{"formula": "benzotriazole adsorbed on bare θ-TaN(0001), ending in Ta", "case": "coverage 1.12 per nm², intact", "xc": "r2SCAN+rVV10", "remark": "the surface is metastable, as it has a lower form", "shortest C_ads–Ta_surf bond distance [Å]": 2.15, "shortest N_ads–Ta_surf bond distance [Å]": 2.08, "shortest H_ads–Ta_surf bond distance [Å]": 2.26, "largest change in N-N bond length on adsorption [Å]": 0.157, "largest change in C-C bond length on adsorption [Å]": 0.125, "largest adsorption-induced change in C-N bond length [Å]": 0.099}